According to GGA-PBEsol, the neutral point defect N$_{i}$ in Nb$_4$CN$_2$ in I-4m2 (35-atom host supercell) has a largest shift of a host atom of 0.040 Å.